Crystal  Symmetry  Theory  Magnetization [T]  Spin polarization P at the Fermi energy [%]
PtFe3P4  Pm, #6  r²SCAN  0.058  24